Task: estimate the rev-vdW-DF2 result for the band of the Si-O stretch of OH bonded to Hf and Si (mixed with the torsion of OH bonded to Si; 2 modes per cell) at the reacting site before the step Hf-O-H* + Zr(NMe2)4 → Hf-O-Zr(NMe2)3* + HNMe2 (earlier: HfCl4 binds at O-H and loses Cl as HCl, then H2O replaces the grafted group's Cl with OH, releasing HCl (three times)) on Q³ α-cristobalite SiO₂(101) surface (4.9 SiOH nm⁻²) (cell area 1.6 nm²) (remark: not checked against measurements).
Answer: absolute IR intensity A per cell (E-field perpendicular to the surface) 41 km/mol